HSE06@PBE run on (1 0 0) monoclinic AlGaO3 surface [C2/m], 17.7-Å-thick slab finished: ionisation energy = 8.4 eV
PBE+D3(BJ) run on BiGaTa2Se8 [P2], two-dimensional structure, 1-layer-thick film finished: ionisation energy = 5.6 eV
DFT (PBE) run on (11-20) ordered Hg0.5Zn0.5Se0.5Te0.5 surface [R3m], 6.4-Å-thick slab finished: ionisation energy = 5.1 eV
DFT (PBE) run on (11-20) Ga3PAsSb surface [P3m1], 4.1-Å-thick slab finished: ionisation energy = 5.2 eV
B3LYP+D3(BJ)-ATM run on ScInN2 [P3m1], (11-20) surface, 3.6 Å film finished: ionisation energy = 5.2 eV
PBE+D3(BJ) run on Be2Cd2HgTe5 [R3m], (11-20) surface, 6.4 Å film finished: ionisation energy = 5.2 eV
HSE03 run on (1 1 0) chalcopyrite ZnSiAs2 surface, 7.9-Å-thick slab finished: ionisation energy = 5.4 eV
PW91 run on (1 1 0) zinc-blende CdS surface, 12.5-Å-thick slab finished: ionisation energy = 6.0 eV; vs measured: CdS (phase not stated): ionisation energy = 6.7 eV (single crystal, (110) face, 1x1 surface)
DFT (PBE) run on In2GaSe3, sheet finished: ionisation energy = 5.7 eV
DFT (PBEsol) run on (0 1 0) PbZnS2 surface [Cm], 7.5-Å-thick slab (remark: doubtful: the cells may differ in a second way, such as a distortion that only some of them made, so their differences needn't come from the stated change) finished: ionisation energy = 5.3 eV
DFT-LDA run on SnPtSe4 [P2/m], two-dimensional structure, 2 layers thick finished: ionisation energy = 5.5 eV
DFT (PBE) run on (0 1 0) TiSiO4 surface [Cmmm], 9.5-Å-thick slab finished: ionisation energy = 7.3 eV
DFT (PBEsol) run on SnGeSeTe [Cm], (010) surface, 10.4 Å film finished: ionisation energy = 4.6 eV
r2SCAN+rVV10 run on WTeSe [Pm], sheet, 1 layer (remark: doubtful) finished: ionisation energy = 4.9 eV
DFT (r2SCAN) run on Sn3Ge [P3m1], (11-20) surface, 4.5 Å film, hydrogen-capped finished: ionisation energy = 5.5 eV
DFT (PBEsol) run on tetragonal LaOCl [P4/nmm], (100) surface, 8.1 Å film finished: ionisation energy = 5.8 eV